| formula | space group | system | method | remark | isotropic ¹⁷⁷Hf hyperfine coupling a [MHz] | axial ¹⁷⁷Hf hyperfine coupling b (A∥ = a + 2b) [MHz] |
|---|---|---|---|---|---|---|
| monoclinic HfO2 | P21/c | interstitial C, charge -1, spin 1/2, about C1 symmetry, nucleus: Hf with 7 O at 2.11 to 2.31 Å and 1 C at 2.17 Å, 2.17 Å from the atom with the most spin | PBEsol on HSE06 geometries | this charge is never the stable one; the isotropic part lacks core polarization | 8.22 | 2.66 |